Simulation summary

According to DFT (LDA), KNaC2 (Pmmn) (remark: doubtful: it includes the strain energy of another functional's geometry) has an energy of formation of 0.31 eV/atom.